First-principles data

Within HSE06, rhombohedral CoPt2NiSi2 in R3m, No. 160 (+1.5% biaxial strain in the (0001) plane, other dimensions held) is found to have a density of states within about 0.2 eV of the Fermi level of 0.221 states/eV per atom, an energy relative to the unstrained cell of 9.525 meV/atom and a mean in-plane stress, positive in tension of 7.262 GPa.
Within r2SCAN, orthorhombic Al5N2As3 in Imm2, No. 44 is found to have a density of states within about 0.2 eV of the Fermi level of 0.038 states/eV per atom.
InAlS2 in I4/mcm was studied in r2SCAN, where its density of states within about 0.2 eV of the Fermi level equals 0.035 states/eV per atom, its shear modulus (Hill average) equals 28.08 GPa, its Young's modulus (Hill average) equals 68.63 GPa, its elastic constant C11 equals 73.04 GPa, its elastic constant C12 equals 23.81 GPa and its elastic constant C13 equals 12.83 GPa.
monoclinic Nb4C2SeSTe2 in Cm, No. 8 was studied in vdW-DF-C09, where its density of states within about 0.2 eV of the Fermi level equals 0.176 states/eV per atom.
TiPdNiIn in F-43m was studied in PBEsol, where its density of states within about 0.2 eV of the Fermi level equals 0.857 states/eV per atom, its mean Fermi velocity equals 2.996 10⁵ m/s, its shear modulus (Hill average) equals 34.49 GPa, its Young's modulus (Hill average) equals 96.68 GPa, its elastic constant C11 equals 181.7 GPa and its elastic constant C12 equals 154.4 GPa.
hexagonal Mg2Cu in P63/mmc, No. 194 was studied in MS1, where its density of states within about 0.2 eV of the Fermi level equals 0.297 states/eV per atom.
Within PBEsol, trigonal Ta3RuVN5 in P3m1, No. 156 is found to have a density of states within about 0.2 eV of the Fermi level of 0.393 states/eV per atom.
tetragonal Au5AgZn in P4/mmm, No. 123 was studied in TM, where its density of states within about 0.2 eV of the Fermi level equals 0.270 states/eV per atom.
orthorhombic InGaAs2 in Pmm2, No. 25 was studied in PBEsol+D3(BJ), where its density of states within about 0.2 eV of the Fermi level equals 0.362 states/eV per atom.
Within MS0, rhombohedral HfMoS4 in R3m, No. 160 is found to have a density of states within about 0.2 eV of the Fermi level of 0.198 states/eV per atom.
Within PBEsol+D3(BJ), In2S2Te in Immm (on the lattice of Lu2S2Te) is found to have a density of states within about 0.2 eV of the Fermi level of 0.261 states/eV per atom.
Within HSE06, YTaB4 in P6/mmm (on the lattice of YVB4) is found to have a density of states within about 0.2 eV of the Fermi level of 0.116 states/eV per atom.
Within optB88-vdW+U, LuMn2Si2 in I4/mmm is found to have a density of states within about 0.2 eV of the Fermi level of 0.496 states/eV per atom, a spin polarisation near the Fermi level of 8.08 % and a largest spin moment on one atom of 1.711 μB.
Within r2SCAN-L, orthorhombic Ti3NbC2N2 in Cmmm, No. 65 is found to have a density of states within about 0.2 eV of the Fermi level of 0.380 states/eV per atom.
trigonal Ni3Al2Sn in P-3m1, No. 164 was studied in optB88-vdW, where its density of states within about 0.2 eV of the Fermi level equals 0.320 states/eV per atom.
hexagonal HfVP in P-62m, No. 189 was studied in HISS, where its density of states within about 0.2 eV of the Fermi level equals 0.178 states/eV per atom, its spin polarisation near the Fermi level equals -54.97 % and its largest spin moment on one atom equals 1.709 μB.